DFT results

- (001)-oriented Al surface, 10.0 Å film: DFT-LDA density of states within about 0.2 eV of the Fermi level 0.472 states/eV per atom
- (11-20)-oriented Al3IrPt surface (P3m1), 8.4 Å film: DFT-LDA density of states within about 0.2 eV of the Fermi level 0.476 states/eV per atom
- HfSe2SnTe2 (Pm), 2D form, 1 layer: DFT-LDA (remark: doubtful) density of states within about 0.2 eV of the Fermi level 0.229 states/eV per atom
- (110)-oriented Fe2Ni surface (Cmme), 3.5 Å film: GGA-PBEsol density of states within about 0.2 eV of the Fermi level 1.035 states/eV per atom, spin polarisation near the Fermi level -65.35 %, largest spin moment on one atom 2.689 μB
- (100)-oriented PtSnTe4 surface (C2/m), 10.9 Å film: GGA-PBE density of states within about 0.2 eV of the Fermi level 0.322 states/eV per atom
- (10-10)-oriented hexagonal Pd2Si surface, 11.3 Å film: GGA-PBE density of states within about 0.2 eV of the Fermi level 0.280 states/eV per atom
- TaW, (100) surface slab, about 10 Å thick: RPBE density of states within about 0.2 eV of the Fermi level 1.228 states/eV per atom
- ordered PtSe1.5Te0.5 (P3m1), 2D form, 2 layers: PBE+D3(BJ) density of states within about 0.2 eV of the Fermi level 0.270 states/eV per atom